Formula	Space group	System	Theory	Remark	Result
the gas-phase dissociative electron attachment e⁻ + SiH2(NHMe2) → SiH(NHMe2) + H⁻	-	-	r2SCAN-D4//ωB97X-D3(BJ)	not checked against measurements	thermodynamic threshold (T = 0 K) 2.51 eV
a-SiO2 with a surface OH coverage of 4.1 per nm²	-	bis(acetylacetonato)dicarbonylruthenium adsorbed on a full inhibitor layer of (dimethylamino)trimethylsilane (bound by SiMe3(NMe2) + H* → SiC3H9* + C2H7N; 2.8 per nm²), less one molecule per cell,, 1.45 nm² periodic slab, gas held at 10 Pa	transition-state theory on rev-vdW-DF2//r2SCAN+rVV10	not checked against measurements; crowded by its periodic images; one patch of a glass that a learned potential made; the slab has a lower form; with estimated vibrations	log10 of the equilibrium site occupancy (fraction of sites) by the intact molecule at 250 °C, neglecting reactions -9.7
hydroxylated monoclinic ZrO2 (-111) surface with a bridging OH density of 4.5 nm⁻²	-	reaction O-H* + Ru(EtCp)(NC4H4) → O-Ru(NC4H4)* + EtCpH (Ru(EtCp)(NC4H4) = (ethylcyclopentadienyl)(pyrrolyl)ruthenium), 1.33 nm² periodic slab, gas held at 10 Pa	transition-state theory on r2SCAN+rVV10	this method missed its lab check on sticking probabilities; a higher saddle may lie on the way; an upper limit; with estimated vibrations	log10 of the site-normalized net reaction rate in s⁻¹ at 150 °C, with competing channels neglected -14.5; log10 of the site-normalized net reaction rate in s⁻¹ at 250 °C, with competing channels neglected -8.6; log10 of the site-normalized net reaction rate in s⁻¹ at 350 °C, with competing channels neglected -6.4; log10 of the site-normalized net reaction rate in s⁻¹ at 450 °C, with competing channels neglected -5.2
amorphous Ga-Zn oxide (Ga:Zn = 5:1)	-	O atom (of a hydroxyl; neighbours Ga at 1.96 Å (which has 5 O), Ga at 2.02 Å (5 O), Ga at 2.30 Å (5 O); H at 0.974 Å; 0.97 Å from the defect) at interstitial H (charge -1; as a hydroxyl; nearest metals Ga at 2.5 Å, Ga at 2.6 Å, Ga at 2.6 Å, Ga at 2.7 Å and Ga at 2.8 Å)	r2SCAN ΔSCF	a learned potential made the glass; metals trap two of the electrons, and in HSE06 such forms are almost never as stable as charge +1; without the cell's charged background, about 0.2 eV higher per unit of positive charge	ΔBE(O 1s) relative to the O mean in the defect-free film 1.69 eV
a (001) superlattice of rutile TiO2 and ZrO2	-	3 and 3 cation planes in turn, stress-free, space group Amm2, the ideal rutile cell's axes a ≤ b	r2SCAN+rVV10	not checked against measurements	unit-cell edge length a 4.728 Å; unit-cell dimension b 4.728 Å; length of lattice vector c 3.112 Å; cell volume per formula unit 34.78 Å3; maximum deviation of the cell angles from 90° 0.6 deg
C	Fd-3m	in shear on (111) along [-1-12], other stresses relaxed	DFT-r2SCAN	-	linear-elastic shear modulus 525 GPa
melt-quenched amorphous InGaZnO4 (quench rate 270 K/ps)	-	O atom (bonded to 3 In and 1 Zn; 3.33 Å from the defect) at an O vacancy holding one H (charge -1; as H on metal; the missing O was bonded to 2 In and 2 Ga; nearest metals Ga at 1.8 Å, Ga at 2.3 Å, In at 2.5 Å, Zn at 3.4 Å and In at 3.5 Å)	LAK on r2SCAN geometries	such values missed their lab check; a learned potential made the glass; the structure isn't a minimum in HSE06; it may ionize in a larger cell; metals trap two of the electrons, and in HSE06 such forms are almost never as stable as charge +1; includes a lasting rearrangement of the glass	¹⁷O quadrupole coupling constant (C_Q) -1.66 MHz
gas-phase dissociation MoO2(NEtMe) → MoO(NEtMe) + O	-	-	r2SCAN-D4//ωB97X-D3(BJ)	not checked against measurements	bond strength (BDE, 0 K) 6.80 eV